Relaxed structures from a DFT study of these cases:
- an O vacancy with added 2 F near the interface of Al2O3 on As-terminated In0.5Ga0.5As(001)
- an O vacancy near the interface of Al2O3 on As-terminated In0.5Ga0.5As(001)

They can include metastable forms and reference structures, such as a clean host or a free molecule. Learned potentials proposed many of the starting structures, and made any amorphous part.

A periodic cell (Al58As56F2Ga24H4In24O80), relaxed in r2SCAN:
248
Lattice="11.849 0 0 0 11.7451 0 -0.5169 -0.4714 31.2563" pbc="T T T"
As 0.947 0.74 0.232
As 7.961 2.105 0.207
As 4.159 4.709 0.195
As 8.124 7.733 0.262
As 10.655 4.826 0.395
H 5.262 5.736 0.398
As 0.676 6.493 0.489
As 3.498 9.369 0.646
As 9.612 9.693 0.64
In 11.812 2.755 1.567
In 5.813 8.716 1.567
Ga 2.668 11.474 1.614
Ga 8.537 0.008 1.728
In 5.739 2.937 1.67
Ga 2.635 5.706 1.892
Ga 9.017 5.926 1.861
In 11.703 8.598 1.887
As 4.127 1.301 3.016
As 10.092 1.379 3.108
As 7.398 4.404 3.115
As 4.196 7.179 3.18
As 7.277 10.171 3.211
As 1.434 4.107 3.298
As 1.406 10.123 3.303
As 10.148 7.271 3.517
Ga 8.697 2.815 4.579
In 5.67 11.649 4.643
Ga 2.861 2.71 4.678
In 5.722 5.701 4.693
Ga 2.818 8.624 4.674
In 11.593 11.603 4.667
In 11.732 5.628 4.779
Ga 8.665 8.736 4.772
As 1.433 1.272 6.126
As 7.337 1.342 6.086
As 4.14 10.13 6.143
As 4.182 4.183 6.171
As 10.037 4.206 6.16
As 1.469 7.165 6.171
As 7.298 7.205 6.165
As 10.053 10.161 6.21
Ga 8.68 -0.112 7.608
In 11.684 2.748 7.6
Ga 2.804 5.675 7.607
Ga 8.684 5.722 7.602
In 11.678 8.632 7.621
In 5.726 8.674 7.649
Ga 2.769 11.557 7.623
In 5.774 2.744 7.653
As 4.153 1.266 9.1
As 10.073 1.301 9.077
As 1.417 4.237 9.071
As 7.344 4.257 9.102
As 4.143 7.145 9.076
As 10.055 7.17 9.086
As 1.422 10.095 9.108
As 7.345 10.15 9.089
Ga 2.782 2.762 10.524
Ga 8.729 2.78 10.529
In 11.634 5.67 10.55
Ga 2.778 8.582 10.55
In 5.715 5.698 10.58
Ga 8.699 8.667 10.553
In 5.76 11.572 10.606
In 11.66 11.573 10.556
As 1.395 1.342 11.995
As 7.374 1.356 12.027
As 4.135 4.189 12.045
As 1.379 7.125 12.015
As 7.314 7.188 12.014
As 4.194 10.007 11.999
As 10.083 10.111 12.042
As 10.078 4.177 12.053
Ga 2.804 -0.199 13.304
Ga 8.662 5.674 13.417
Ga 8.757 -0.092 13.48
Ga 2.697 5.615 13.476
In -0.185 8.606 13.515
In -0.165 2.756 13.595
In 5.788 2.787 13.553
In 5.757 8.59 13.608
As 4.149 1.191 14.807
As 1.445 10.201 14.807
As 4.025 7.049 14.945
As 9.978 7.092 14.894
As 7.418 10.205 14.922
As 10.123 1.282 15.114
As 1.415 4.194 15.127
As 7.298 4.374 15.055
Ga 2.849 8.79 16.264
Ga 2.787 2.467 16.42
Ga 8.633 2.811 16.404
Ga 8.829 8.751 16.353
In 5.618 11.469 16.395
In 11.575 5.74 16.47
In 5.518 5.662 16.62
In -0.083 11.472 16.581
As 0.752 7.945 17.508
As 6.625 7.889 17.609
H 8.402 0.266 17.765
As 2.096 0.55 17.798
As 7.294 1.301 17.798
As 4.504 3.486 17.819
As 4.641 9.523 17.87
As 10.67 9.472 17.931
As 10.019 4.368 18.127
H 1.083 7.662 18.96
Al 2.89 3.954 19.439
O 1.283 4.662 19.735
O 9.561 -0.268 19.769
Al -0.222 3.67 19.832
F 6.374 5.806 19.804
O -0.031 1.905 20.014
Al 9.262 5.748 19.972
Al 6.486 7.964 20.028
Al 1.568 1.038 20.097
Al 7.446 1.744 20.229
O 9.664 7.368 20.198
O 6.847 9.676 20.236
O 4.535 0.417 20.275
Al 10.358 1.018 20.537
O 9.119 2.323 20.534
O 2.676 2.502 20.643
O 3.624 5.136 20.607
Al 8.317 10.633 20.584
Al 4.469 2.038 20.703
O 6.09 2.811 20.706
Al 5.615 10.923 20.731
O 7.147 0.182 21.046
Al 1.952 5.832 21.047
Al 5.162 5.832 21.031
O 5.012 7.593 20.998
O 1.25 -0.121 21.336
O 2.472 7.487 21.429
O 11.041 3.934 21.52
O 8.641 4.995 21.467
F 7.411 7.367 21.472
O 0.256 6.413 21.688
Al 10.039 8.194 21.665
O -0.207 8.974 21.939
O 9.179 9.792 21.877
Al 9.267 3.382 21.99
Al 3.845 8.478 22.078
O 4.675 10.12 22.056
O 10.505 0.699 22.301
Al 6.137 3.378 22.445
O 6.119 5.185 22.394
Al 0.768 10.423 22.434
O 4.362 2.692 22.462
O 1.851 4.734 22.502
Al 1.04 7.828 22.481
O 7.761 2.589 22.637
Al 2.65 3.196 22.729
Al 0.067 4.978 22.655
Al 7.86 6.093 22.732
O 9.411 7.145 23.006
O 2.094 9.365 23.012
Al 9.784 10.772 23.235
O 1.2 2.378 23.331
Al 11.36 1.826 23.376
O 10.087 3.046 23.628
Al 4.791 11.018 23.624
O 5.882 0.784 23.733
O 4.069 7.741 23.737
O -0.365 10.76 23.857
O 8.49 -0.015 23.975
Al 7.495 1.446 23.959
O 3.531 0.545 24.139
O 8.282 4.924 24.25
O 7.103 7.128 24.216
O 1.197 7.353 24.186
O 6.058 3.217 24.282
O 11.41 5.186 24.348
Al 4.625 1.991 24.416
O 6.142 10.044 24.386
O 9.102 9.422 24.542
O 3.189 3.337 24.598
Al 8.857 7.683 24.606
Al 2.609 8.56 24.643
Al 5.41 7.245 24.769
Al 9.881 4.357 24.861
O 3.775 9.997 24.892
Al 6.677 4.698 25.022
Al 7.746 10.426 24.964
O -0.115 1.46 25.092
Al 1.499 2.435 25.221
O 5.113 5.54 25.249
Al -0.123 -0.256 25.445
Al 0.806 6.045 25.372
Al 3.027 -0.26 25.697
O 7.918 1.688 25.74
Al 3.614 4.654 25.788
O 2.49 5.94 25.953
O 9.579 6.946 25.979
Al 5.339 9.888 26.016
O 1.37 10.765 25.965
O 4.94 2.014 26.241
O 0.98 3.761 26.231
O 2.441 1.345 26.284
O 5.335 8.127 26.317
O 9.834 3.497 26.403
O 2.261 8.468 26.388
O 10.289 0.012 26.483
Al 9.559 1.686 26.541
O 7.135 10.273 26.604
Al 6.576 2.377 26.692
O 6.845 4.142 26.68
O 4.436 11.166 26.888
O 0.307 6.708 26.954
Al 10.592 7.555 27.257
O 11.157 9.252 27.288
O 3.513 3.886 27.434
Al 1.146 9.577 27.385
Al 3.514 2.069 27.524
Al 2.155 6.997 27.512
Al 1.117 3.691 27.977
Al 5.218 7.644 28.046
Al 10.618 10.826 28.004
O 9.4 1.95 28.318
Al 9.697 3.732 28.252
Al 6.771 4.872 28.287
O 3.849 6.552 28.265
Al 7.695 10.04 28.277
O 6.913 2.05 28.363
O 6.603 6.605 28.407
O 8.41 8.486 28.388
O 0.459 11.157 28.38
O 1.854 2.16 28.614
O 11.353 4.131 28.657
O 8.47 4.926 28.734
O 1.702 5.31 28.712
O 1.77 8.462 28.709
O 9.054 11.133 28.744
Al 4.758 11.256 28.653
O 4.714 9.186 28.779
O 4.462 1.373 28.895
O 10.336 6.777 28.852
Al 3.644 4.906 28.969
O 6.55 11.205 29.01
Al 8.44 6.872 29.095
Al 8.016 0.846 29.167
O 5.446 4.124 29.173
O 2.978 11.062 29.18
Al -0.082 5.755 29.333
Al 1.555 0.488 29.351
Al 3.076 9.298 29.598
Al 5.703 2.385 29.659
H 9.529 9.413 30.469

A periodic cell (Al58As56F2Ga24H4In24O80), relaxed in r2SCAN:
248
Lattice="11.849 0 0 0 11.7451 0 -0.5169 -0.4714 31.2563" pbc="T T T"
As 0.928 0.729 0.216
As 4.138 4.707 0.209
As 7.958 2.072 0.254
As 8.11 7.728 0.252
As 10.632 4.805 0.4
H 5.249 5.72 0.435
As 0.652 6.475 0.507
As 3.459 9.334 0.63
As 9.592 9.687 0.644
In 11.791 2.733 1.569
In 5.781 8.704 1.558
Ga 2.634 11.445 1.603
In 5.714 2.912 1.688
Ga 8.517 -0.014 1.753
Ga 2.61 5.694 1.909
Ga 8.99 5.916 1.853
In 11.675 8.586 1.892
As 4.091 1.277 3.011
As 10.075 1.363 3.118
As 7.373 4.395 3.113
As 4.171 7.17 3.184
As 7.242 10.151 3.213
As 1.406 4.09 3.301
As 1.381 10.109 3.304
As 10.117 7.256 3.516
Ga 8.673 2.804 4.578
In 5.638 11.636 4.643
Ga 2.832 2.692 4.677
In 5.696 5.689 4.693
Ga 2.791 8.612 4.677
In 11.571 11.587 4.674
In 11.701 5.614 4.778
Ga 8.633 8.719 4.771
As 1.407 1.259 6.128
As 7.306 1.332 6.079
As 4.109 10.12 6.145
As 4.154 4.168 6.163
As 10.006 4.196 6.16
As 1.438 7.153 6.166
As 7.267 7.194 6.165
As 10.021 10.146 6.205
In 5.745 2.734 7.649
In 11.655 2.736 7.596
Ga 2.775 5.661 7.597
Ga 8.651 5.712 7.603
In 11.646 8.619 7.616
In 5.695 8.664 7.648
Ga 2.74 11.548 7.627
Ga 8.648 11.622 7.599
As 4.122 1.263 9.098
As 10.04 1.289 9.065
As 1.39 4.225 9.061
As 7.309 4.248 9.1
As 4.109 7.131 9.065
As 10.02 7.163 9.081
As 1.386 10.085 9.1
As 7.311 10.146 9.082
Ga 2.752 2.758 10.525
Ga 8.699 2.768 10.519
In 11.6 5.653 10.533
Ga 2.741 8.567 10.535
Ga 8.664 8.666 10.546
In 11.624 11.564 10.549
In 5.676 5.69 10.577
In 5.727 11.569 10.603
As 1.359 1.333 11.984
As 7.346 1.349 12.02
As 10.053 4.159 12.037
As 1.336 7.114 11.993
As 7.283 7.183 11.998
As 4.152 9.998 11.978
As 10.045 10.112 12.04
As 4.097 4.19 12.051
Ga 2.76 11.527 13.289
Ga 8.637 5.663 13.387
Ga 8.725 -0.087 13.489
In 5.769 2.788 13.544
Ga 2.644 5.62 13.474
In 11.624 8.59 13.494
In -0.196 2.739 13.592
In 5.727 8.596 13.583
As 4.125 1.172 14.761
As 1.384 10.188 14.795
As 3.972 7.088 14.912
As 9.935 7.087 14.874
As 7.386 10.196 14.915
As 7.279 4.393 15.025
As 10.09 1.289 15.135
As 1.37 4.185 15.124
Ga 2.814 8.82 16.266
Ga 2.781 2.449 16.383
Ga 8.626 2.876 16.417
Ga 8.743 8.699 16.353
In 5.583 11.47 16.373
In 5.453 5.677 16.545
In 11.513 5.727 16.456
In -0.13 11.449 16.598
As 0.726 7.918 17.492
As 6.526 7.884 17.594
H 8.394 0.285 17.722
As 2.094 0.487 17.724
As 7.277 1.314 17.748
As 4.55 3.496 17.69
As 10.613 9.401 17.942
As 4.614 9.545 17.889
As 9.945 4.48 18.213
H 1.067 7.62 18.943
Al 2.96 3.966 19.334
O 1.318 4.668 19.62
O 9.598 -0.273 19.745
Al -0.196 3.697 19.797
F 6.988 5.83 19.815
O -0.015 1.921 19.878
Al 1.599 1.057 20.006
Al 8.758 5.728 19.981
Al 6.826 7.838 20.005
Al 7.437 1.726 20.164
O 6.902 9.601 20.243
O 4.52 0.365 20.307
O 2.761 2.477 20.38
O 3.668 5.216 20.433
Al 10.4 1.037 20.472
O 9.109 2.307 20.503
O 8.7 7.477 20.47
Al 8.324 10.649 20.53
O 6.077 2.749 20.717
Al 5.623 10.854 20.65
Al 4.437 1.976 20.777
Al 1.963 5.864 20.897
O 7.134 0.159 20.957
O 5.38 7.465 21.186
O 1.21 -0.077 21.273
O 2.581 7.494 21.391
O 11.147 3.797 21.542
Al 4.95 5.776 21.509
O 0.213 6.478 21.524
O 8.848 4.974 21.595
Al 9.886 8.26 21.669
O -0.274 8.963 21.839
O 9.149 9.878 21.89
Al 9.354 3.291 21.998
Al 4.016 8.429 22.047
O 4.725 10.085 22.033
O 10.574 0.789 22.259
O 6.4 5.121 22.331
Al 6.2 3.321 22.44
O 1.765 4.834 22.359
Al 1.057 7.862 22.379
Al 0.723 10.441 22.352
O 4.353 2.703 22.479
Al 0.031 5.056 22.559
O 7.824 2.575 22.661
F 4.041 5.221 22.93
Al 7.995 5.911 22.905
Al 2.837 3.604 22.951
O 9.361 7.173 23.004
O 2.03 9.397 22.969
Al 9.799 10.893 23.195
Al -0.304 1.946 23.261
O 1.378 2.574 23.344
Al 4.809 11.033 23.594
O 5.91 0.806 23.716
O 10.157 3.027 23.657
O 4.124 7.784 23.737
O -0.379 10.739 23.802
O 8.515 0.042 23.99
Al 7.508 1.487 24.008
O 3.567 0.559 24.149
O 1.231 7.345 24.081
O 7.124 7.106 24.182
O 6.102 3.216 24.289
O 11.421 5.228 24.294
Al 4.652 1.993 24.435
O 8.345 4.881 24.388
O 6.161 10.069 24.37
O 9.1 9.46 24.529
Al 8.843 7.741 24.623
Al 2.606 8.599 24.574
O 3.292 3.398 24.717
Al 5.443 7.251 24.79
O 0.049 1.422 24.934
Al 9.982 4.299 24.894
O 3.787 10.012 24.861
Al 7.761 10.469 24.95
Al 6.716 4.653 25.115
Al 1.565 2.438 25.212
Al 0.828 6.098 25.303
Al -0.084 -0.241 25.366
O 5.203 5.568 25.365
Al 3.047 -0.254 25.691
O 7.915 1.675 25.8
Al 3.687 4.71 25.882
O 2.495 5.937 25.929
O 1.386 10.77 25.931
O 9.564 6.999 25.984
Al 5.354 9.904 25.996
O 0.978 3.723 26.241
O 2.481 1.345 26.301
O 4.969 1.997 26.267
O 5.372 8.152 26.321
O 2.256 8.464 26.323
O 9.882 3.468 26.446
O 10.373 0.088 26.463
Al 9.543 1.688 26.602
O 7.152 10.3 26.589
Al 6.582 2.334 26.776
O 6.864 4.09 26.756
O 0.312 6.733 26.885
O 4.443 11.148 26.895
Al 10.609 7.574 27.243
O 11.168 9.275 27.261
Al 1.16 9.583 27.339
Al 3.528 2.071 27.55
O 3.539 3.893 27.486
Al 2.153 7.004 27.474
Al 1.123 3.689 27.979
Al 5.234 7.647 28.045
Al 10.659 10.856 27.973
O 3.86 6.548 28.235
Al 9.716 3.726 28.305
Al 6.784 4.864 28.343
Al 7.72 10.042 28.254
O 6.922 2.033 28.442
O 9.399 1.951 28.373
O 6.614 6.6 28.41
O 8.422 8.486 28.381
O 0.499 11.155 28.367
O 1.873 2.166 28.631
O 11.373 4.128 28.688
O 1.697 5.337 28.699
O 1.788 8.468 28.659
O 9.081 11.14 28.702
Al 4.775 11.24 28.661
O 8.492 4.936 28.755
O 10.369 6.785 28.839
O 4.721 9.178 28.792
O 4.477 1.364 28.913
Al 3.643 4.926 29.003
O 6.573 11.185 29.017
Al 8.461 6.876 29.09
Al 8.026 0.82 29.217
O 5.46 4.125 29.231
O 3 11.061 29.2
Al 1.575 0.485 29.353
Al -0.068 5.756 29.356
Al 3.075 9.293 29.587
Al 5.694 2.38 29.715
H 9.504 9.429 30.473

A periodic cell (Al58As56F2Ga24H4In24O80), relaxed in r2SCAN:
248
Lattice="11.849 0 0 0 11.7451 0 -0.5169 -0.4714 31.2563" pbc="T T T"
As 0.94 0.737 0.217
As 7.946 2.08 0.236
As 4.131 4.701 0.193
As 8.12 7.733 0.26
As 10.644 4.815 0.396
H 5.238 5.725 0.397
As 0.663 6.486 0.493
As 3.473 9.345 0.623
As 9.605 9.693 0.644
In 11.804 2.743 1.57
In 5.793 8.711 1.56
Ga 2.652 11.456 1.602
Ga 8.525 -0.002 1.746
In 5.72 2.932 1.685
Ga 2.622 5.697 1.901
Ga 9.007 5.922 1.859
In 11.692 8.593 1.892
As 4.111 1.286 3.016
As 10.088 1.369 3.118
As 7.389 4.401 3.119
As 4.187 7.173 3.184
As 7.261 10.158 3.215
As 1.422 4.098 3.304
As 1.4 10.117 3.307
As 10.139 7.263 3.52
Ga 8.693 2.811 4.586
In 5.662 11.646 4.649
Ga 2.853 2.701 4.683
In 5.717 5.7 4.702
Ga 2.813 8.619 4.682
In 11.591 11.598 4.678
In 11.725 5.624 4.787
Ga 8.657 8.729 4.777
As 1.432 1.266 6.138
As 7.332 1.337 6.093
As 4.179 4.174 6.175
As 10.032 4.202 6.17
As 1.466 7.159 6.179
As 7.296 7.201 6.176
As 4.138 10.125 6.152
As 10.049 10.152 6.216
In 11.685 2.748 7.61
Ga 2.804 5.669 7.615
Ga 8.683 5.72 7.616
In 11.677 8.627 7.634
Ga 2.771 11.553 7.637
Ga 8.678 11.628 7.616
In 5.773 2.74 7.665
In 5.726 8.673 7.661
As 4.156 1.261 9.118
As 10.073 1.297 9.082
As 1.422 4.231 9.085
As 7.341 4.257 9.114
As 4.145 7.137 9.083
As 10.057 7.164 9.103
As 1.427 10.088 9.118
As 7.344 10.149 9.104
Ga 2.789 2.76 10.545
Ga 8.732 2.78 10.535
In 5.713 5.697 10.599
In 11.64 5.664 10.568
Ga 2.785 8.572 10.562
Ga 8.703 8.668 10.569
In 5.761 11.566 10.632
In 11.668 11.575 10.56
As 1.401 1.336 12.011
As 7.379 1.364 12.037
As 1.393 7.115 12.03
As 7.318 7.186 12.028
As 4.194 9.992 12.024
As 10.095 10.119 12.049
As 4.14 4.188 12.073
As 10.085 4.163 12.067
Ga 2.804 11.536 13.326
Ga 8.666 5.665 13.424
Ga 8.773 -0.073 13.484
Ga 2.701 5.611 13.514
In -0.165 8.612 13.513
In -0.156 2.744 13.618
In 5.807 2.794 13.582
In 5.77 8.584 13.64
As 4.161 1.182 14.813
As 1.44 10.198 14.845
As 9.996 7.099 14.874
As 7.448 10.224 14.915
As 4.031 7.043 14.99
As 7.303 4.399 15.082
As 10.138 1.281 15.156
As 1.413 4.179 15.164
Ga 8.822 8.725 16.336
Ga 2.877 8.809 16.299
Ga 2.773 2.412 16.438
Ga 8.669 2.865 16.424
In 5.652 11.478 16.398
In 11.574 5.763 16.472
In -0.092 11.452 16.648
In 5.463 5.624 16.702
As 0.783 7.936 17.535
As 6.69 7.88 17.518
H 8.438 0.317 17.777
As 2.112 0.494 17.821
As 7.32 1.341 17.794
As 4.51 3.383 17.824
As 4.711 9.52 17.877
As 10.655 9.402 17.963
As 10.006 4.522 18.228
H 1.099 7.616 18.98
F 4.731 6.319 19.077
Al 2.973 3.96 19.495
O 9.664 -0.17 19.727
O 1.394 4.709 19.778
F 6.976 5.517 19.755
Al -0.172 3.803 19.874
Al 6.943 8.09 19.9
O 0.005 2.023 19.956
Al 8.75 5.73 19.957
Al 1.552 1.075 20.085
O 6.974 9.808 20.123
Al 7.467 1.838 20.214
O 4.536 0.412 20.311
O 8.658 7.494 20.416
Al 10.422 1.128 20.509
O 9.143 2.407 20.515
Al 8.377 10.809 20.522
Al 5.332 5.805 20.643
Al 4.481 2.035 20.726
O 2.688 2.487 20.68
O 6.081 2.863 20.678
Al 5.67 10.947 20.679
O 3.748 4.963 20.824
O 7.17 0.278 21.022
Al 2.132 5.828 21.118
O 5.643 7.547 21.095
O 1.091 -0.095 21.271
O 2.708 7.507 21.424
O 11.127 3.92 21.595
O 8.764 5.032 21.593
O 0.391 6.448 21.588
Al 9.831 8.299 21.656
O -0.315 8.924 21.85
O 9.127 9.928 21.858
Al 9.324 3.385 22.021
Al 4.242 8.32 21.991
O 4.789 10.062 22.007
O 10.478 0.809 22.287
O 6.229 5.22 22.25
Al 6.141 3.434 22.416
Al 1.107 7.897 22.376
Al 0.637 10.437 22.375
O 4.401 2.675 22.485
O 7.769 2.632 22.613
O 1.886 4.779 22.584
Al 0.119 5.07 22.64
Al 2.688 3.226 22.703
Al 7.86 5.973 22.871
O 9.271 7.217 22.964
O 1.929 9.436 23.019
Al 9.728 10.894 23.224
O 1.245 2.39 23.312
Al 11.392 1.898 23.357
Al 4.798 11.011 23.582
O 5.89 0.783 23.733
O 10.08 3.064 23.68
O 4.133 7.763 23.7
O 11.405 10.789 23.817
O 8.463 0.075 23.996
Al 7.461 1.538 23.976
O 3.535 0.54 24.103
O 1.254 7.322 24.073
O 7.081 7.133 24.194
O 6.092 3.216 24.269
O 11.394 5.248 24.322
Al 4.627 1.984 24.393
O 8.275 4.921 24.35
O 6.139 10.051 24.374
Al 2.592 8.598 24.544
O 9.053 9.488 24.507
O 3.218 3.331 24.598
Al 8.8 7.761 24.604
Al 5.403 7.224 24.782
O 3.77 9.997 24.84
Al 9.916 4.37 24.898
Al 7.717 10.504 24.963
O -0.084 1.468 25.053
Al 6.672 4.65 25.106
Al 1.524 2.431 25.194
O 5.122 5.52 25.256
Al 0.832 6.095 25.307
Al -0.14 -0.237 25.403
Al 3.018 -0.264 25.655
O 7.896 1.716 25.776
Al 3.605 4.643 25.786
O 2.496 5.941 25.928
O 9.555 7.005 25.945
O 1.35 10.777 25.919
Al 5.323 9.882 25.991
O 4.942 2.003 26.232
O 0.986 3.747 26.21
O 2.451 1.337 26.264
O 5.334 8.124 26.314
O 2.239 8.473 26.305
O 9.84 3.51 26.436
O 10.29 0.047 26.47
Al 9.537 1.705 26.564
O 7.117 10.292 26.598
O 6.816 4.112 26.748
Al 6.554 2.346 26.755
O 0.305 6.732 26.884
O 4.411 11.145 26.869
Al 10.595 7.564 27.224
O 11.145 9.267 27.255
Al 1.138 9.583 27.324
O 3.513 3.883 27.433
Al 3.504 2.063 27.513
Al 2.153 7.013 27.46
Al 1.105 3.689 27.954
Al 5.212 7.644 28.046
Al 10.617 10.84 27.981
O 3.838 6.554 28.245
O 9.383 1.954 28.341
Al 9.691 3.732 28.289
Al 6.756 4.866 28.343
Al 7.687 10.042 28.265
O 6.899 2.042 28.421
O 6.591 6.601 28.416
O 8.394 8.486 28.38
O 0.46 11.159 28.354
O 1.846 2.159 28.595
O 1.773 8.472 28.646
Al 4.747 11.244 28.637
O 11.354 4.126 28.665
O 1.685 5.318 28.687
O 9.05 11.133 28.728
O 8.464 4.933 28.756
O 10.346 6.776 28.818
O 4.704 9.185 28.772
O 4.451 1.365 28.882
Al 3.618 4.913 28.963
O 6.54 11.198 29.009
Al 8.442 6.877 29.091
Al 8.008 0.831 29.197
O 5.422 4.118 29.208
O 2.972 11.061 29.177
Al 1.549 0.485 29.333
Al -0.082 5.75 29.338
Al 3.058 9.297 29.575
Al 5.666 2.374 29.695
H 9.519 9.423 30.473

A periodic cell (Al58As56F2Ga24H4In24O80), relaxed in r2SCAN:
248
Lattice="11.849 0 0 0 11.7451 0 -0.5169 -0.4714 31.2563" pbc="T T T"
As 0.927 0.728 0.231
As 7.944 2.08 0.236
As 4.134 4.708 0.204
As 8.12 7.737 0.264
As 10.652 4.834 0.411
H 5.244 5.73 0.395
As 0.673 6.503 0.513
As 3.474 9.348 0.634
As 9.608 9.696 0.639
In 11.809 2.752 1.568
In 5.797 8.716 1.56
Ga 2.653 11.461 1.607
Ga 8.529 0.003 1.743
In 5.726 2.936 1.688
Ga 2.631 5.71 1.911
Ga 9.009 5.933 1.868
In 11.694 8.61 1.9
As 4.115 1.294 3.011
As 10.093 1.378 3.108
As 7.395 4.409 3.115
As 4.198 7.183 3.184
As 7.267 10.166 3.208
As 1.431 4.104 3.299
As 1.407 10.127 3.31
As 10.143 7.276 3.521
Ga 8.703 2.821 4.577
In 5.672 11.657 4.64
Ga 2.863 2.712 4.677
In 5.728 5.712 4.698
Ga 2.824 8.631 4.677
In 11.599 11.614 4.672
In 11.735 5.634 4.778
Ga 8.664 8.743 4.774
As 1.441 1.281 6.127
As 7.343 1.349 6.076
As 4.148 10.139 6.139
As 4.189 4.188 6.163
As 10.043 4.213 6.155
As 1.476 7.171 6.165
As 7.304 7.215 6.166
As 10.058 10.168 6.204
Ga 8.69 -0.099 7.602
In 5.789 2.757 7.645
In 11.697 2.765 7.598
Ga 2.816 5.686 7.6
Ga 8.697 5.734 7.598
In 11.69 8.642 7.614
In 5.738 8.691 7.648
Ga 2.784 11.57 7.62
As 4.173 1.28 9.09
As 10.085 1.315 9.064
As 1.435 4.251 9.064
As 7.36 4.269 9.092
As 4.157 7.157 9.064
As 10.07 7.182 9.077
As 1.437 10.107 9.093
As 7.357 10.169 9.084
In -0.167 -0.153 10.539
Ga 2.812 2.783 10.514
Ga 8.749 2.797 10.521
In 11.65 5.683 10.542
Ga 2.796 8.598 10.535
Ga 8.721 8.689 10.543
In 5.78 -0.149 10.607
In 5.736 5.716 10.565
As 1.423 1.358 11.969
As 7.401 1.378 12.023
As 4.171 4.207 12.035
As 10.101 4.186 12.043
As 1.397 7.146 11.994
As 7.341 7.204 11.991
As 4.206 10.029 11.986
As 10.106 10.14 12.025
Ga 2.821 -0.174 13.296
Ga 2.725 5.64 13.446
Ga 8.685 5.692 13.4
Ga 8.8 -0.054 13.479
In -0.159 8.637 13.489
In -0.13 2.758 13.577
In 5.835 2.82 13.559
In 5.791 8.619 13.576
As 4.178 1.217 14.782
As 1.45 10.233 14.805
As 4.043 7.098 14.904
As 10.015 7.115 14.858
As 7.459 10.221 14.889
As 10.173 1.308 15.12
As 1.454 4.212 15.083
As 7.363 4.393 15.053
Ga 2.888 8.847 16.242
Ga 8.832 8.735 16.326
In 5.678 -0.234 16.35
Ga 2.82 2.499 16.397
In -0.201 5.781 16.411
Ga 8.786 2.917 16.464
In 5.522 5.677 16.539
In -0.068 11.486 16.618
As 6.601 7.923 17.54
As 0.814 7.962 17.481
H 8.452 0.26 17.739
As 7.379 1.331 17.709
As 2.137 0.568 17.779
As 4.549 3.525 17.768
As 4.672 9.585 17.848
As 10.681 9.419 17.945
As 10.11 4.55 18.132
H 1.145 7.632 18.924
F 7.726 3.861 19.43
Al 2.973 3.968 19.435
O 9.709 -0.27 19.746
O 1.376 4.692 19.756
F 6.628 5.831 19.821
Al -0.187 3.757 19.861
Al 8.51 5.442 19.881
Al 6.889 8.038 19.932
O 0.022 1.981 19.982
Al 1.59 1.069 20.07
Al 7.475 2.041 20.067
O 6.929 9.769 20.183
O 4.416 0.375 20.352
O 8.547 7.361 20.436
Al 10.459 1.033 20.532
Al 8.332 10.826 20.508
O 9.206 2.288 20.595
O 2.715 2.531 20.631
O 3.751 5.201 20.575
Al 5.649 10.977 20.656
O 7.134 0.353 20.847
Al 4.427 1.974 20.841
O 5.978 2.802 20.775
Al 5.312 5.829 21
Al 2.065 5.876 21.03
O 5.443 7.584 21.077
O 1.132 -0.107 21.265
O 2.61 7.552 21.396
O 11.119 3.912 21.589
O 8.693 4.958 21.6
O 0.347 6.431 21.59
Al 9.763 8.242 21.602
O 11.483 8.919 21.828
O 9.062 9.883 21.849
Al 9.331 3.334 22.031
Al 4.093 8.413 22.002
O 4.754 10.1 22.021
O 10.538 0.695 22.314
O 6.202 5.178 22.393
Al 1.039 7.893 22.374
Al 0.612 10.431 22.356
Al 6.135 3.354 22.48
O 1.941 4.814 22.517
O 4.333 2.692 22.558
Al 0.14 5.035 22.63
O 7.771 2.621 22.669
Al 2.661 3.263 22.819
Al 7.923 5.933 22.901
O 9.287 7.182 22.977
O 1.92 9.428 23.002
Al 9.721 10.811 23.22
O 1.209 2.444 23.344
Al 11.395 1.838 23.368
Al 4.78 11.018 23.593
O 5.873 0.794 23.717
O 10.093 3.006 23.687
O 4.089 7.752 23.691
O 11.394 10.687 23.844
O 8.462 0.028 23.99
Al 7.472 1.488 23.987
O 3.522 0.539 24.141
O 1.202 7.342 24.079
O 7.075 7.095 24.201
O 6.064 3.205 24.319
O 11.413 5.203 24.322
Al 4.609 1.978 24.44
O 8.296 4.891 24.381
O 6.12 10.057 24.384
O 9.037 9.451 24.515
Al 8.801 7.729 24.614
Al 2.555 8.599 24.556
O 3.179 3.331 24.659
Al 5.379 7.218 24.767
O 3.749 9.985 24.847
Al 9.936 4.312 24.906
O -0.056 1.382 25.04
Al 7.709 10.471 24.971
Al 6.663 4.66 25.114
Al 1.49 2.391 25.249
O 5.097 5.519 25.27
Al 0.786 6.129 25.313
Al -0.159 -0.311 25.411
Al 3.005 -0.284 25.685
O 7.881 1.674 25.788
Al 3.588 4.646 25.827
O 2.437 5.907 25.934
O 1.345 10.741 25.939
O 9.551 6.986 25.96
Al 5.31 9.866 25.998
O 2.439 1.307 26.308
O 4.924 1.985 26.264
O 0.927 3.674 26.27
O 5.319 8.107 26.306
O 2.225 8.441 26.318
O 9.832 3.466 26.449
O 10.28 0.024 26.484
Al 9.513 1.668 26.591
O 7.109 10.259 26.605
Al 6.543 2.339 26.755
O 6.806 4.105 26.753
O 0.274 6.732 26.901
O 4.406 11.124 26.882
Al 10.561 7.561 27.256
O 11.133 9.258 27.27
Al 1.128 9.557 27.346
Al 3.488 2.049 27.549
O 3.497 3.869 27.459
Al 2.121 6.983 27.478
Al 1.08 3.66 28
Al 5.193 7.621 28.038
Al 10.612 10.828 28.003
O 3.821 6.527 28.235
Al 9.676 3.706 28.304
Al 7.685 10.014 28.271
O 9.368 1.928 28.364
O 6.888 2.02 28.419
Al 6.746 4.855 28.35
O 6.579 6.59 28.422
O 8.412 8.461 28.368
O 0.454 11.141 28.373
O 1.845 2.143 28.639
Al 4.741 11.225 28.65
O 11.331 4.103 28.703
O 1.661 5.305 28.704
O 1.762 8.449 28.662
O 9.039 11.112 28.74
O 8.452 4.913 28.766
O 10.332 6.758 28.846
O 4.693 9.159 28.773
O 4.446 1.343 28.906
Al 3.605 4.899 28.984
O 6.535 11.169 29.017
Al 8.433 6.86 29.108
Al 7.988 0.807 29.208
O 5.417 4.101 29.215
O 2.965 11.039 29.183
Al 1.543 0.463 29.356
Al -0.106 5.73 29.374
Al 3.052 9.276 29.585
Al 5.666 2.359 29.702
H 9.532 9.412 30.469
